## Cs2PtClF5 (I4mm)
r²SCAN results
ε_∞ (isotropic average): 2.407
n_∞ (orientational average): 1.551
birefringence (n_e − n_o): 0.038